Computed values

Task: estimate the r²SCAN with HSE06 band edges result for RhPb2 on AlSb(110) (remark: this method failed its lab check).
Answer: electron barrier 0.91 eV and hole barrier 0.66 eV

Task: estimate the r²SCAN result for Na_i at the Si0.5Ge0.5/Ge(001) heterointerface (0.78×10¹⁴ cm⁻²) (remark: the alloy is an ordered stand-in).
Answer: segregation energy (from the interior of Ge) -0.06 eV and segregation energy (from the interior of Si0.5Ge0.5) -0.05 eV